Simulation summary

PBE0-D3(BJ)/SMD//B3LYP-D4 predicts that the aqueous cleavage of the Si-O bond of Si(OH)3-OPO(OH)2 (a cluster model of phosphosilicate glass) by two HF (3 more waters included explicitly, 1 mol dm⁻³ etchant with its components already associated, proceeds associatively) (remark: this method missed its lab check) has a ΔG of the reactant complex vs. separated reactants (25 °C) of -11.9 kJ mol⁻¹, a G_rel of the Si–F bond-forming, H-transfer transition state TS1 (25 °C, zero at separated reactants) of 23.0 kJ mol⁻¹, a relative Gibbs energy of the intermediate adduct (25 °C, separated reactants taken as zero) of -18.1 kJ mol⁻¹, a Gibbs free energy change ΔG on going from the separated reactants to the second TS (Si–O scission) at 25 °C of 5.2 kJ mol⁻¹ and a G(product complex) − G(separated reactants) at 25 °C of -39.4 kJ mol⁻¹.

ωB97M-V/SMD//B3LYP-D4 predicts that the reaction of Hf(OH)F2–OHf(OH)3 (model compound for HfO2) with HF and the H3O⁺ ion that cleaves the Hf–O linkage in water (microsolvated by 3 additional H2O, c(preassociated etchant) = 1 mol/L, entering ligand first adds to the metal center) (remark: this method missed its lab check; includes the metal's uptake of water; the metal may hold too few waters; forms with a further bridge, which can be much lower, were left out) has a ΔG of the reactant complex vs. separated reactants (25 °C) of -174.7 kJ mol⁻¹, a ΔG for forming the first intermediate, with the bond unbroken and a new non-water ligand on the metal, from the separate reactants at 25 °C of -208.6 kJ mol⁻¹, a Gibbs energy ΔG at 25 °C of transition state 2 (2 hydrogen transfers) referenced to infinitely separated reactants of -165.0 kJ mol⁻¹, a relative free energy of the bond-intact second intermediate bearing a new non-aqua ligand on the metal (25 °C, sum of isolated reactants set to zero) of -217.0 kJ mol⁻¹, a ΔG(TS3, Hf–O cleavage) vs. separated reactants at 25 °C of -160.1 kJ mol⁻¹ and a G(product complex) − G(separated reactants) at 25 °C of -198.0 kJ mol⁻¹.

r2SCAN-D4/SMD//B3LYP-D4 gives the aqueous cleavage of the Si-Si bond of Si(OH)F-Si on an edge of a ten-atom cage cut from silicon and capped with H, as on a (100) face (a cluster model of silicon) by acid hydrolysis with H3O⁺ (1 M etchant, 3 more waters treated explicitly, associative channel) (remark: this method missed its lab check; probably too high, as the hydronium must stay beside the bond) a ΔG of the reactant complex vs. separated reactants (25 °C) of 25.4 kJ mol⁻¹, a G_rel of the 1st TS (forming Si–O bond, 25 °C, zero at separated reactants) of 73.1 kJ mol⁻¹, a relative free energy ΔG of the adduct IM1 at 25 °C (separated reactants taken as zero) of 64.0 kJ mol⁻¹, a free energy of intermediate 2 (an adduct) with respect to the isolated reactants at 25 °C of 90.0 kJ mol⁻¹, a free energy of the third TS referenced to infinitely separated reactants (Si–Si breaks) at 25 °C of 117.1 kJ mol⁻¹ and a free-energy change for forming the third intermediate (cleaved bond, new group at the reaction centre) from the separated reactants at 25 °C of 104.9 kJ mol⁻¹.

DLPNO-CCSD(T)/CBS//B3LYP-D4 plus ωB97M-V/SMD solvation predicts that HF2⁻-induced Si–C bond scission in Si(OH)3–CH3 (low-k OSG cluster model) in aqueous solution (1 M etchant, 2 more waters treated explicitly, associative channel) (remark: this method missed its lab check) has a ΔG of the reactant complex vs. separated reactants (25 °C) of 7.6 kJ mol⁻¹, a G_rel of the 1st TS (forming Si–F bond, 25 °C, zero at separated reactants) of 55.7 kJ mol⁻¹, a relative Gibbs energy of the intermediate adduct (25 °C, separated reactants taken as zero) of 43.4 kJ mol⁻¹, a G_rel(TS2) at 25 °C (Si–C bond rupture and H transfer, separated reactants = 0) of 154.6 kJ mol⁻¹ and a G(product complex) − G(separated reactants) at 25 °C of -94.9 kJ mol⁻¹.

ωB97M-V/SMD//B3LYP-D4 predicts that aqueous-phase scission of the hafnium–oxygen bond in HfF3-OHf(OH)3 (a molecular model for HfO2) by the F⁻ ion (extra explicit waters: 3, etchant: 1 M, path: new group binds to the metal first) (remark: this method missed its lab check; includes the metal's uptake of water; the metal may hold too few waters; forms with a further bridge, which can be much lower, were left out) has a ΔG of the reactant complex vs. separated reactants (25 °C) of -97.1 kJ mol⁻¹, a G_rel of the 1st TS (forming Hf–F bond, 25 °C, zero at separated reactants) of -77.7 kJ mol⁻¹, a ΔG of the intermediate vs. separated reactants (bond intact, new ligand other than H2O on the metal, 25 °C) of -169.3 kJ mol⁻¹, a Gibbs free energy change ΔG on going from the separated reactants to the second TS (Hf–O scission) at 25 °C of -97.4 kJ mol⁻¹ and a G(product complex) − G(separated reactants) at 25 °C of -123.0 kJ mol⁻¹.

r2SCAN-D4/SMD//B3LYP-D4 predicts that the aqueous oxidation of the In-As bond of In(OH)2(H2O)-AsH2 (a cluster model of InAs) by H2O2 (4 further explicit waters, etchant at 1 mol/L, multistep oxidation) (remark: this method missed its lab check; includes the metal's uptake of water; the metal may hold too few waters) has a ΔG of the reactant complex vs. separated reactants (25 °C) of -33.5 kJ mol⁻¹, a ΔG_TS1 relative to infinitely separated reactants (As-O made, O-O broken, 2 H transferred), 25 °C of 39.0 kJ mol⁻¹, a Gibbs energy of the first intermediate relative to the separated reactants, with the bond whole and no new group other than water on the metal after the oxidant has split, 25 °C of -260.8 kJ mol⁻¹, a Gibbs energy ΔG at 25 °C of transition state 2 (2 hydrogen transfers) referenced to infinitely separated reactants of -253.9 kJ mol⁻¹, a second-intermediate Gibbs free energy relative to the reactant asymptote, with the bond whole and no new group other than water on the metal after the oxidant has split, 25 °C of -277.6 kJ mol⁻¹ and a G(product complex) − G(separated reactants) at 25 °C of -284.4 kJ mol⁻¹.

ωB97M-V/SMD//B3LYP-D4 gives the aqueous oxidation of the Si-Ge bond of SiH2(GeH3)-GeH3 (a cluster model of SiGe) by HO2⁻ (6 further explicit waters, etchant at 1 mol/L, multistep oxidation) (remark: this method missed its lab check) a ΔG of the reactant complex vs. separated reactants (25 °C) of 20.7 kJ mol⁻¹, a G_rel of the 1st TS (forming Si–O bond, 25 °C, zero at separated reactants) of 39.0 kJ mol⁻¹, a relative Gibbs energy of the intermediate adduct (25 °C, separated reactants taken as zero) of 22.3 kJ mol⁻¹, a ΔG(TS2) vs. separated reactants (Ge–O forming, Si–Ge and O–O breaking, H transfer, 25 °C) of 56.7 kJ mol⁻¹ and a G(product complex) − G(separated reactants) at 25 °C of -412.6 kJ mol⁻¹.

PBE0-D3(BJ)/SMD//B3LYP-D4 predicts that aqueous-phase scission of the yttrium–oxygen bond in Y(OH)F(H2O)-OY(OH)2(H2O) (a molecular model for Y2O3) by the F⁻ ion (extra explicit waters: 3, etchant: 1 M, path: new group binds to the metal first) (remark: this method missed its lab check; includes the metal's uptake of water; the metal may hold too few waters; forms with a further bridge, which can be much lower, were left out) has a ΔG of the reactant complex vs. separated reactants (25 °C) of -45.1 kJ mol⁻¹ and a G_rel of the 1st TS (forming Y–F bond, 25 °C, zero at separated reactants) of -18.5 kJ mol⁻¹.

LC-ωPBE-D3(BJ)/SMD//B3LYP-D4 predicts that the aqueous cleavage of the Si-C bond of Si(OH)F2-CH2SiH3 (a cluster model of SiC or SiCO) by water (helped by NH3) (1 M etchant, 3 more waters treated explicitly, associative channel) (remark: this method missed its lab check) has a ΔG of the reactant complex vs. separated reactants (25 °C) of -3.4 kJ mol⁻¹, a G_rel of the Si–O bond-forming, H-transfer transition state TS1 (25 °C, zero at separated reactants) of 40.7 kJ mol⁻¹, a relative Gibbs energy of the intermediate adduct (25 °C, separated reactants taken as zero) of -7.1 kJ mol⁻¹, a G_rel(TS2) at 25 °C (Si–C bond rupture and H transfer, separated reactants = 0) of 139.7 kJ mol⁻¹ and a G(product complex) − G(separated reactants) at 25 °C of -91.2 kJ mol⁻¹.

PBE0-D3(BJ)/SMD//B3LYP-D4 predicts that F⁻-induced Ge-Si bond rupture with NH4⁺ present in the GeH(SiH3)(OH)-SiH3 cluster model of SiGe in aqueous media (direct mechanism with no adduct intermediate, 3 additional explicit waters, preformed etchant complex at 1 mol/L) (remark: this method missed its lab check) has a ΔG of the reactant complex vs. separated reactants (25 °C) of 21.3 kJ mol⁻¹, a Gibbs free energy change from the separated reactants to the bond-cleaved intermediate bearing a new group on the central atom at 25 °C of 132.1 kJ mol⁻¹, a relative free energy of the second transition structure (H transfer) at 25 °C, with the sum of the isolated reactants set to zero of 131.1 kJ mol⁻¹ and a G(product complex) − G(separated reactants) at 25 °C of 35.9 kJ mol⁻¹.

LC-ωPBE-D3(BJ)/SMD//B3LYP-D4 predicts that the aqueous reaction of H2SO5 with GeH2(OH)-GeH3 (a model cluster for germanium) that oxidizes the Ge–Ge bond (stepwise oxidation mechanism, with 3 additional explicit waters, etchant as a preformed complex at 1 M) (remark: this method missed its lab check) has a ΔG of the reactant complex vs. separated reactants (25 °C) of 1.2 kJ mol⁻¹, a G_rel of the 1st TS (forming Ge–O bond, 25 °C, zero at separated reactants) of 22.2 kJ mol⁻¹, a relative free energy ΔG of the adduct IM1 at 25 °C (separated reactants taken as zero) of 18.1 kJ mol⁻¹, a relative free energy of the second transition structure (H transfer) at 25 °C, with the sum of the isolated reactants set to zero of 19.8 kJ mol⁻¹, a free energy of intermediate 2 (an adduct) with respect to the isolated reactants at 25 °C of 10.5 kJ mol⁻¹ and a Gibbs energy of the third transition state relative to the separated reactants (2 Ge-O bonds form, Ge-Ge breaks, O-O breaks and H transfer, 25 °C) of 138.1 kJ/mol.

ωB97M-V/C-PCM//B3LYP-D4 gives cleavage of the Si–O bond in Si(CH3)2(OH)-OSi(OH)3, a molecular model of low-k organosilicate glass, by aqueous HF + H3O⁺ (direct mechanism with no adduct intermediate, 3 additional explicit waters, preformed etchant complex at 1 mol/L) (remark: this method missed its lab check) a ΔG of the reactant complex vs. separated reactants (25 °C) of 11.5 kJ mol⁻¹.

ωB97M-V/C-PCM//B3LYP-D4 predicts that hydrolytic cleavage of the gallium–nitrogen bond of the GaN model compound Ga(OH)F(H2O)-NHGa(OH)2(H2O) by H2O in an aqueous medium (hydrolysis in pure water, 3 additional explicit water molecules) (remark: this method missed its lab check; includes the metal's uptake of water; the metal may hold too few waters; forms with a further bridge, which can be much lower, were left out) has a ΔG of the reactant complex vs. separated reactants (25 °C) of -6.8 kJ mol⁻¹, a Gibbs free energy of activation for Ga–N bond cleavage at 25 °C relative to the separated reactants of 37.5 kJ mol⁻¹ and a G(product complex) − G(separated reactants) at 25 °C of -23.5 kJ mol⁻¹.

LC-ωPBE-D3(BJ)/SMD//B3LYP-D4 gives Si–N bond cleavage by H3PO4 together with H3O⁺ in the silicon nitride cluster model SiF3-N(SiH3)2 in aqueous solution (3 more waters included explicitly, 1 mol dm⁻³ etchant with its components already associated, proceeds associatively) (remark: this method missed its lab check) a ΔG of the reactant complex vs. separated reactants (25 °C) of 36.7 kJ mol⁻¹, a G_rel of the 1st TS (forming Si–O bond, 25 °C, zero at separated reactants) of 40.6 kJ mol⁻¹, a relative free energy ΔG of the adduct IM1 at 25 °C (separated reactants taken as zero) of 23.5 kJ mol⁻¹, a relative free energy of the second transition structure (H transfer) at 25 °C, with the sum of the isolated reactants set to zero of 35.9 kJ mol⁻¹, a free energy of intermediate 2 (an adduct) with respect to the isolated reactants at 25 °C of 16.9 kJ mol⁻¹ and a ΔG(TS3, Si–N cleavage) vs. separated reactants at 25 °C of 37.3 kJ mol⁻¹.

ωB97M-V/C-PCM//B3LYP-D4 predicts that the reaction of Ga(OH)F(H2O)–NHGa(OH)2(H2O) (model compound for GaN) with HF and the H3O⁺ ion that cleaves the Ga–N linkage in water (microsolvated by 3 additional H2O, c(preassociated etchant) = 1 mol/L, entering ligand first adds to the metal center) (remark: this method missed its lab check; includes the metal's uptake of water; the metal may hold too few waters; forms with a further bridge, which can be much lower, were left out) has a ΔG of the reactant complex vs. separated reactants (25 °C) of -32.2 kJ mol⁻¹, a ΔG of the intermediate vs. separated reactants (bond intact, new ligand other than H2O on the metal, 25 °C) of -60.8 kJ mol⁻¹, a Gibbs energy of the Ga–N cleavage/H-transfer transition state TS2 at 25 °C relative to the reactants at infinite separation of 20.3 kJ mol⁻¹ and a G(product complex) − G(separated reactants) at 25 °C of -111.6 kJ mol⁻¹.

DLPNO-CCSD(T)/CBS//B3LYP-D4 plus ωB97M-V/SMD solvation gives the cleavage of the Si–Si bond in the Si cluster model Si(SiH3)(OH)2-SiH3 by HF in water (1 additional explicit water molecule(s), etchant 1 mol/L, associative pathway) (remark: this method missed its lab check) a ΔG of the reactant complex vs. separated reactants (25 °C) of 24.1 kJ mol⁻¹, a ΔG(separated reactants → TS1) for Si-F formation with 2 H transfers at 25 °C of 85.5 kJ mol⁻¹, a relative Gibbs energy of the intermediate adduct (25 °C, separated reactants taken as zero) of 59.3 kJ mol⁻¹, a ΔG(TS2) vs. separated reactants (Si-Si breaks, H transfer, 25 °C) of 101.5 kJ mol⁻¹ and a G(product complex) − G(separated reactants) at 25 °C of -113.2 kJ mol⁻¹.